formula  system  method  remark  result
bare Si(001)-2×1 surface  reaction BH3(g) → BH2* + H* (dissociative adsorption; BH2 goes to the Sb atom and H to the Si atom) at the two atoms of one dimer (bare Si and bare Sb), 2.36 nm² cell  r2SCAN+rVV10  not checked against measurements; other bonds change too  reaction energy relative to the separated reactants -1.49 eV
Ru(0001)-p(2×2)-O (θ = 1/4, hcp sites)  surface Ru atom (bonded to 9 Ru, and to C of the adsorbate; 1.1 Å below the adsorbate-free surface's top heavy atom) beside reacted COS (split into CO (on Ru) and S (on Ru)), coverage 0.99 per nm²  RPBE ΔSCF on r2SCAN+rVV10 geometries  its lab check passed, but had no case like this; other products may be lower  ruthenium 3d5/2 electron binding energy below the Fermi level after calibration against a single experimental peak 279.76 eV; binding energy offset of the ruthenium 3d5/2 photoemission peak from the substrate's own peak -0.23 eV
H-covered Si(001)-2×1  reaction GeH3(g) + H* → GeH4(g) (abstraction by a radical) at a surface Si atom, 2.36 nm² cell  transition-state theory on r2SCAN+rVV10  this method missed its lab check on barriers; a barrierless path may exist  lg(r/s⁻¹) per vacant site for reaction from the gas phase at 400 °C and 1 Torr 4.4; lg(r/s⁻¹) per vacant site for reaction from the gas phase at 600 °C and 1 Torr 4.3; lg(r/s⁻¹) per vacant site for reaction from the gas phase at 800 °C and 1 Torr 4.2; lg(r/s⁻¹) per vacant site for reaction from the gas phase at 1000 °C and 1 Torr 4.2
a-SiO2 slab with 4.1 surface OH per nm²  reaction O-H* + Hf(NMe2)4 → O-Hf(NMe2)3* + HNMe2 (Hf(NMe2)4 = tetrakis(dimethylamido)hafnium) at a full inhibitor layer of butylphosphonic acid (bound by BuPO3H2 + OH* → PC4H10O3* + H2O; 3.4 per nm²), 1.45 nm² cell  rev-vdW-DF2//r2SCAN+rVV10  not checked against measurements; from a constrained structure, not a true saddle; one patch of a glass that a learned potential made; the slab has a lower form  ETS − E(separated reactants) 4.22 eV; barrier height measured from the adsorbed state 4.93 eV